Q: What does DFT (r2SCAN) give for Ca2Pd3AuSi4 (P-4m2)?
A: The real relative permittivity (n² − k²) at 633 nm is -8.7 and the ε″(633 nm) is 12.